Simulation summary

We ran optB88-vdW//rev-vdW-DF2 on the surface reaction PtCl2* → PtCl* + Cl* on the Si-terminated PtSi(011) surface (axes b < a < c) (remark: the same calculation in rev-vdW-DF2 missed its lab check; the surface itself rearranges) and found that its activation barrier from the adsorbed reactant is 0.36 eV. When the reaction SiH(CH3)3* → SiH(CH3)2* + CH3* on Ni(111) is calculated with r2SCAN+rVV10//rev-vdW-DF2 (remark: the same calculation in rev-vdW-DF2 missed its lab check; it probably has a faster way to split), the activation barrier from the adsorbed reactant is 1.19 eV and the energy of the transition state relative to the gas-phase reactant is 0.71 eV. When the surface reaction (CH3)3CNH2_ads → CH3C(CH2)(CH3)NH2_ads + H_ads on single-crystal Ru(0001) is calculated with r2SCAN+rVV10//rev-vdW-DF2 (remark: the same calculation in rev-vdW-DF2 missed its lab check), the activation barrier from the adsorbed reactant is 0.56 eV and the energy of the transition state relative to the gas-phase reactant is -1.09 eV. When bond scission in adsorbed SiClF2 yielding SiF2* + Cl* on the Ni/Si termination of NiSi(010) (Miller indices for b < a < c) is calculated with r2SCAN+rVV10//rev-vdW-DF2 (remark: the same calculation in rev-vdW-DF2 missed its lab check), the activation barrier from the adsorbed reactant is 0.19 eV. When the surface reaction (CH3)3CNH2_ads → CH3C(CH2)(CH3)NH2_ads + H_ads on single-crystal Mo(110) is calculated with optB88-vdW//rev-vdW-DF2 (remark: the same calculation in rev-vdW-DF2 missed its lab check), the activation barrier from the adsorbed reactant is 0.72 eV and the energy of the transition state relative to the gas-phase reactant is -0.68 eV. We ran r2SCAN+rVV10//rev-vdW-DF2 on the loss of chlorine from SiCl2N(C(CH3)(NCH3))(CH3)* to form SiClN(C(CH3)(NCH3))(CH3)* and Cl* on the Si-terminated (111) facet of NiSi2 (remark: the same calculation in rev-vdW-DF2 missed its lab check) and found that its activation barrier from the adsorbed reactant is 0.33 eV. When the surface reaction CH3CNCH3_ads → CH3NCCH2_ads + H_ads on single-crystal Cu(111) is calculated with optB88-vdW//rev-vdW-DF2 (remark: the same calculation in rev-vdW-DF2 missed its lab check), the activation barrier from the adsorbed reactant is 1.58 eV. When the reaction (Cp)* → cyclo[CCHCHCHCH]* + H* on N-terminated ε-TaN(10-11) is calculated with RPBE//rev-vdW-DF2, the activation barrier from the adsorbed reactant is 0.81 eV. We ran optB88-vdW//rev-vdW-DF2 on surface decomposition of Si2Cl6* to SiCl2SiCl3* + Cl* on the Si termination of TaSi2(10-12) (remark: the same calculation in rev-vdW-DF2 missed its lab check) and found that its activation barrier from the adsorbed reactant is 0.36 eV and its energy of the transition state relative to the gas-phase reactant is -0.31 eV. When surface decomposition of HCO* to CO* + H* on the Al termination of RuAl(100) is calculated with RPBE//rev-vdW-DF2, the activation barrier from the adsorbed reactant is 0.41 eV. We ran optB88-vdW//rev-vdW-DF2 on the reaction Ni(acac)2* → Ni(CH3C(O)CC(CH3)O)(acac)* + H* on Al/Ni-terminated NiAl(110) precovered with 21.9 Ni per nm² (1.64 nm² cell, acac: acetylacetonate) (remark: the same calculation in rev-vdW-DF2 missed its lab check on clean surfaces' barriers; the program warned about an electronic state; the surface itself rearranges) and found that its activation barrier from the adsorbed reactant is 1.47 eV. When splitting of chemisorbed or physisorbed Al(CH3)3 into Al(CH3)2* + CH3* on aluminum-terminated θ-CuAl2(001) is calculated with rev-vdW-DF2 (remark: this method missed its lab check), the activation barrier from the adsorbed reactant is 0.16 eV and the energy of the transition state relative to the gas-phase reactant is -0.82 eV. We ran RPBE//rev-vdW-DF2 on SiHBr2_ads → SiBr2_ads + H_ads on silicon-terminated tetragonal WSi2(112) and found that its activation barrier from the adsorbed reactant is 0.56 eV. We ran r2SCAN+rVV10//rev-vdW-DF2 on AlClI3* -> AlI3* + Cl* on γ-TiAl(110) with Al termination (remark: the same calculation in rev-vdW-DF2 missed its lab check; a bond is so stretched that an adsorbate may be little more than its pieces; the saddle has no imaginary mode on a rigid slab; the slab's lower magnetic state isn't used; a reactant or product has no intact minimum; further bonds break past the saddle) and found that its activation barrier from the adsorbed reactant is 0.04 eV. When the reaction C2H4* → 2 CH2* on Sc/Si-terminated ScSi(010) (axes c < a < b) is calculated with optB88-vdW//rev-vdW-DF2 (remark: the same calculation in rev-vdW-DF2 missed its lab check; the program warned about an electronic state), the activation barrier from the adsorbed reactant is 1.89 eV and the energy of the transition state relative to the gas-phase reactant is 0.93 eV. We ran RPBE//rev-vdW-DF2 on bond scission in Mo(C6H6)(NH3)* to give Mo(C6H6)* and NH3* on a β-Mo2N(001) slab terminated by Mo and N atoms (remark: close to its periodic image, so may depend on the cell's size) and found that its activation barrier from the adsorbed reactant is 0.83 eV.